When ZnScGaO4 (No. 160) is calculated with r2SCAN+rVV10, the density is 5.18 g/cm³, the energy above competing phases is 39 meV/atom and the cohesive energy is 5.54 eV/atom.